Computed values

stishovite (silicon(IV) oxide) in P4₂/mnm, tetragonal, (001) surface, 6.7 Å thick film by PBEsol+D3 → electron affinity 4.4 eV [expt.: SiO2 (amorphous): electron affinity = 0.9 eV (298 K)]
Mg-Pb compound MgPb in C2/m, monoclinic by PET-OMAD-S (machine-learned potential) → V/N 25 A^3/atom